Relaxed structures from a DFT study of a Ge vacancy near the interface of SiO2 on Si0.5Ge0.5(001) strained to Si

They can include metastable forms and reference structures, such as a clean host or a free molecule. Learned potentials proposed many of the starting structures, and made any amorphous part.

A periodic cell (Ge87H12O138Si178, charge -4), relaxed in HSE06:
415
Lattice="10.8886 10.8886 0 -10.8886 10.8886 0 0.5626 0.159 30.5215" pbc="T T T"
O -8.029 8.156 0.154
O 2.861 8.154 0.154
O -2.516 2.661 0.282
O -2.519 13.552 0.279
Si 1.703 7.071 0.628
Si 1.696 17.966 0.631
Si -6.955 9.308 0.664
Si 3.94 9.304 0.664
Si -9.557 12.108 0.743
Si 1.327 12.109 0.74
Si -6.476 15.038 0.664
Si 4.404 15.042 0.664
Si -3.375 7.34 0.802
Si -1.741 9.104 0.78
Si -3.604 12.423 0.802
Si 7.288 12.416 0.804
Si -3.375 18.224 0.81
Si -1.736 19.988 0.788
Si -1.442 3.765 0.885
Si -1.45 14.664 0.88
Si 2.823 5.399 1.908
Si 2.812 16.285 1.908
Si -2.574 5.483 2.039
Ge -5.268 8.209 1.971
Ge 0.14 8.22 1.996
Ge 5.625 8.216 1.979
Si -8.083 10.854 2.049
Si 2.812 10.859 2.04
Ge 0.134 19.099 2.01
Ge -5.171 13.674 2.084
Ge 5.709 13.666 2.074
Si -2.565 16.377 2.052
Ge 0.107 2.602 2.212
Si -2.597 10.818 2.153
Si 8.286 10.81 2.158
Ge 0.113 13.511 2.197
Si 1.548 4.062 3.411
Ge -6.697 6.774 3.354
Ge 4.228 6.753 3.361
Ge -6.676 12.267 3.394
Ge 4.209 12.269 3.401
Si 1.524 14.977 3.425
Si -3.877 4.143 3.499
Ge -1.174 6.785 3.466
Si -9.398 9.531 3.474
Si -4.012 9.549 3.502
Si 1.493 9.538 3.463
Si 6.894 9.53 3.52
Si -3.871 15.039 3.511
Ge -1.173 17.67 3.497
Ge 9.632 12.123 3.618
Ge -1.275 12.172 3.601
Si -2.591 8.19 4.822
Si 2.887 8.172 4.78
Si -8.002 13.644 4.831
Si 2.874 13.654 4.819
Si 2.833 19.027 4.81
Si -2.579 2.747 4.883
Ge 0.187 5.381 4.869
Ge 0.152 10.814 4.947
Ge -5.354 10.891 4.903
Ge 5.542 10.889 4.891
Si -2.549 13.687 4.916
Ge -5.28 16.348 4.899
Ge 0.19 16.282 4.923
Ge 5.547 16.312 4.854
Si -2.582 19.078 4.866
Ge 0.129 21.633 4.999
Ge -3.926 6.815 6.246
Ge 1.583 6.796 6.239
Si -6.757 9.508 6.23
Si 4.18 9.499 6.25
Ge -9.336 12.234 6.247
Si -6.67 14.97 6.25
Si -1.222 4.055 6.267
Si -1.281 9.494 6.285
Ge -3.927 12.292 6.268
Ge 1.536 12.277 6.263
Ge 6.97 12.258 6.288
Si -1.288 15.048 6.349
Si 4.163 14.991 6.266
Ge -3.798 17.64 6.342
Ge 1.454 17.79 6.341
Si -1.225 20.269 6.386
Si -2.585 5.396 7.63
Ge -5.341 8.205 7.647
Ge 0.148 8.166 7.642
Ge 5.639 8.213 7.644
Si 2.856 10.854 7.638
Ge 0.153 2.718 7.676
Si 2.901 5.417 7.668
Si -8.084 10.802 7.676
Si 8.294 10.811 7.659
Si -2.594 10.876 7.665
Ge -5.267 13.696 7.695
Ge 0.152 13.683 7.67
Ge 5.564 13.657 7.654
Si 2.805 16.315 7.655
Si -2.27 16.561 7.908
Ge -0.231 18.701 7.988
Si 1.557 4.064 9.044
Ge -1.241 6.766 9.036
Si -3.95 9.544 9.046
Si 1.519 9.523 9.043
Ge -6.708 12.244 8.993
Ge 4.17 12.259 9.041
Si -3.792 15.067 8.989
Si 1.398 20.296 8.958
Ge 4.249 6.813 9.067
Si 7.043 9.463 9.123
Ge 9.632 12.203 9.074
Ge -1.257 12.276 9.07
Si 6.976 14.969 9.055
Si 1.443 15.063 9.119
Ge 4.153 17.701 9.067
Ge -0.198 16.57 10.129
Si -2.304 18.808 10.103
Ge 0.158 5.377 10.444
Si -2.6 8.17 10.393
Si 2.868 8.206 10.446
Ge -5.345 10.895 10.445
Ge 5.582 10.867 10.411
Si -7.994 13.621 10.445
Si 2.835 13.674 10.416
Ge 5.587 16.308 10.449
Si 2.771 19.093 10.448
Ge 0.14 10.855 10.455
Si 8.296 13.626 10.466
Si -2.584 13.694 10.477
Ge -5.209 16.305 10.456
Ge 0.142 21.666 10.457
Si 9.524 9.393 11.699
Ge 1.428 17.57 11.734
Ge 1.552 6.775 11.839
Si -1.29 9.491 11.794
Si -6.757 9.563 11.814
Si 4.183 9.581 11.838
Ge -9.338 12.216 11.817
Ge 1.564 12.254 11.841
Si -6.641 14.973 11.822
Si -1.16 15.046 11.78
Si 4.196 14.964 11.842
Ge -3.757 17.762 11.752
Si -1.233 4.063 11.859
Ge -3.897 6.805 11.854
Ge -3.964 12.299 11.853
Ge 6.909 12.268 11.873
Ge 5.629 8.22 13.121
Si 8.248 10.761 13.124
Ge 0.062 19.007 13.134
Ge 0.18 2.711 13.225
Si 2.935 5.401 13.233
Ge 0.069 8.123 13.19
Ge -5.336 8.246 13.165
Si -2.663 10.807 13.161
Ge 0.152 13.647 13.2
Si -2.536 16.298 13.22
Si 2.867 16.314 13.202
Si -2.551 5.41 13.265
Si -8.031 10.881 13.304
Si 2.868 10.888 13.3
Ge 5.541 13.682 13.341
Ge -5.334 13.684 13.351
Si 1.464 9.451 14.536
Ge -1.265 12.146 14.473
Ge 9.609 12.117 14.463
Si 1.442 20.32 14.513
Si 1.596 4.059 14.608
Ge 4.286 6.867 14.578
Si -3.988 9.531 14.628
Si 6.909 9.532 14.621
Si 1.587 14.949 14.608
Ge 4.236 17.731 14.584
Ge -1.254 6.782 14.733
Si -3.854 15.043 14.688
Si 7.007 15.027 14.706
Ge -1.251 17.674 14.702
Ge -6.728 12.283 14.8
Ge 4.159 12.288 14.809
Si 0.045 10.721 15.841
Si 0.048 21.6 15.834
Si 2.811 8.166 15.94
Si -2.52 13.546 15.923
Si 8.366 13.533 15.913
Si 2.789 19.059 15.943
Ge 0.25 5.378 16.039
Si 8.249 8.226 16.041
Ge 0.24 16.275 16.033
Ge -5.079 5.719 16.08
Ge 5.818 5.705 16.08
Si -2.648 8.233 16.054
Ge -5.269 10.881 16.147
Ge 5.622 10.876 16.141
Si 3.006 2.99 16.196
Si 3 13.889 16.195
O -9.817 11.737 16.604
O 1.071 11.742 16.609
Si -0.82 3.607 17.183
Si -0.815 14.506 17.192
Si 4.228 4.604 17.319
Si 1.831 6.572 17.349
Si -6.905 9.592 17.337
Si 3.988 9.597 17.339
Si -1.466 9.749 17.326
Si 9.418 9.743 17.318
Si 4.227 15.495 17.321
Si -3.569 12.056 17.379
Si 7.316 12.051 17.378
Si 1.824 17.456 17.351
Si 0.788 2.01 17.689
O 2.278 2.66 17.69
Ge 6.936 7.176 17.75
Si 0.79 12.906 17.694
O 2.283 13.55 17.695
Ge -3.952 7.172 17.76
O 3.067 5.633 17.887
O -2.472 10.935 17.89
O 8.416 10.934 17.886
O 3.068 16.527 17.889
H -7.799 10.546 18.049
H 3.079 10.543 18.044
H -1.249 4.011 18.535
H -1.245 14.896 18.549
O -5.875 14.863 18.608
O 5.019 14.869 18.609
O 1.102 7.196 18.673
O -0.907 8.947 18.656
O -4.075 12.902 18.692
O 6.819 12.907 18.687
O 1.1 18.079 18.679
O -0.903 19.839 18.652
Si -5.55 8.546 18.875
Si 5.339 8.545 18.875
O 0.319 1.272 19.057
O 0.32 12.16 19.059
Si -4.568 14.292 19.348
Si 6.325 14.293 19.348
O -3.341 4.476 19.432
Si -0.252 7.666 19.399
O -3.346 15.364 19.427
Si -0.255 18.555 19.397
O -1.288 6.411 19.474
O -1.296 17.304 19.471
Si -2.874 6.03 19.641
Si -2.881 16.92 19.633
O -4.954 9.838 19.733
O 5.936 9.835 19.735
O -6.121 7.534 20.054
O 4.761 7.534 20.052
Si 0.032 1.261 20.631
Si 0.035 12.152 20.632
O 0.174 8.152 20.888
O -5.046 13.988 20.852
O 5.846 13.985 20.851
O 0.168 19.041 20.888
O -1.55 12.09 21.017
O 9.335 12.087 21.013
O 0.664 2.612 21.223
O -3.124 6.321 21.244
Si -5.243 10.406 21.218
Si 5.644 10.404 21.219
O -10.191 10.792 21.232
O 0.7 10.793 21.233
O 0.669 13.502 21.222
O -3.134 17.21 21.237
O -6.239 11.673 21.288
O 4.651 11.673 21.288
O -7.629 13.854 21.521
O 3.264 13.857 21.522
Si -6.3 7.678 21.653
Si 4.584 7.676 21.651
Si -6.166 13.231 21.717
Si 4.726 13.23 21.718
Si 0.047 9.442 21.843
O -3.846 10.901 21.839
O 7.042 10.896 21.843
Si 0.045 20.33 21.843
O 1.606 4.969 21.935
O 1.61 15.859 21.934
O 3.064 7.268 22.021
O 3.069 18.159 22.022
Si 1.794 3.35 22.09
O -5.942 9.208 22.067
O 4.941 9.206 22.066
O -1.535 9.708 22.094
O 9.354 9.71 22.101
Si -2.289 11.137 22.106
Si 8.597 11.137 22.107
Si 1.798 14.241 22.089
O -5.332 6.698 22.492
O 5.55 6.696 22.49
Si -3.84 6.118 22.68
Si -3.846 17.006 22.675
Si 2.344 6.083 22.843
Si 2.348 16.973 22.842
O -3.892 4.561 23.146
O -3.894 15.449 23.143
O 0.774 9.165 23.25
O -5.663 13.418 23.248
O 5.23 13.417 23.248
O 0.776 20.052 23.249
O 1.557 2.832 23.598
O 3.479 5.259 23.646
O -2.14 11.803 23.563
O 8.746 11.812 23.56
O 1.561 13.722 23.597
O 3.483 16.147 23.645
O 1.343 6.711 23.935
O -3.129 6.952 23.877
O 1.348 17.6 23.937
O -3.134 17.841 23.871
Si -4.674 14.384 24.089
Si 6.216 14.384 24.091
H 1.996 3.26 24.337
H 1.996 14.151 24.338
Si 0.679 8.091 24.445
Si 0.678 18.978 24.443
O -0.846 7.783 24.797
O -0.847 18.664 24.786
O -3.666 13.44 24.921
O 7.223 13.442 24.927
Si -2.781 12.09 25.006
Si 8.108 12.091 25.006
Si 3.936 5.112 25.176
Si -2.278 7.228 25.224
O -5.546 15.222 25.164
O 5.343 15.222 25.166
Si 3.937 16.001 25.175
Si -2.281 18.115 25.218
O -3.687 10.812 25.459
O 7.201 10.812 25.456
O 1.412 8.671 25.74
O 1.402 19.559 25.743
O 2.757 4.214 25.839
O 4.085 6.563 25.846
O 2.755 15.105 25.838
O 4.085 17.453 25.844
O -2.116 5.833 26.04
O -1.545 12.349 26.011
O 9.344 12.348 26.011
O -2.124 16.72 26.034
O -2.933 8.371 26.176
O 7.958 8.372 26.17
O -5.442 8.834 26.24
O 5.448 8.832 26.238
Si 6.89 9.561 26.45
H -8.033 10.618 26.413
H 2.861 10.621 26.419
Si -4 9.562 26.453
O 0.791 2.672 26.686
O 0.791 13.563 26.684
Si -6.329 7.659 26.94
Si 4.561 7.658 26.94
Si -8.734 9.445 26.946
Si 2.159 9.446 26.946
Si 2.061 3.559 27.145
Si 2.061 14.449 27.145
Si -0.71 2.23 27.154
Si -0.709 13.122 27.153
O -1.499 3.615 27.485
Si -1.88 5.196 27.514
O -7.641 8.386 27.547
O 3.251 8.387 27.549
O -1.498 14.506 27.482
Si -1.879 16.087 27.509
O -7.721 13.515 27.849
O 3.168 13.514 27.844
O 6.921 10.179 27.947
O -5.552 15.049 27.932
O 5.334 15.048 27.932
O -5.463 6.837 28.039
O 5.428 6.837 28.039
O 1.074 9.933 28.04
O -3.968 10.178 27.951
O 1.074 20.823 28.041
O 1.639 4.759 28.12
O 1.642 15.647 28.123
O -0.664 6.026 28.213
O -0.659 16.921 28.196
O -3.258 5.37 28.328
O -5.478 12.351 28.287
O 5.411 12.35 28.291
O -3.254 16.26 28.328
O -0.533 12.053 28.359
O 10.353 12.052 28.36
Si -6.279 13.727 28.55
Si 4.608 13.726 28.55
Si -4.834 16.343 28.622
Si 6.051 16.343 28.622
Si -4.715 11.124 29.042
Si 6.176 11.122 29.041
Si 0.605 5.521 29.101
Si 0.143 10.755 29.085
Si 11.031 10.755 29.088
Si 0.604 16.415 29.096
O -0.958 9.748 29.714
O 9.932 9.75 29.721
O 1.436 6.703 29.811
O -5.783 10.216 29.846
O 5.11 10.213 29.846
O 1.435 17.595 29.81
H -3.096 7.257 29.89
H -3.106 18.151 29.899
O -3.624 11.804 30.002
O 7.268 11.801 30.001
O 0.018 4.462 30.148
O -6.449 14.054 30.117
O 4.434 14.057 30.116
O 0.002 15.359 30.136
O -5.099 16.269 30.216
O 5.788 16.27 30.216
H 2.501 2.29 30.296
O -9.885 11.237 30.348
H 2.504 13.162 30.284
O 1 11.229 30.352
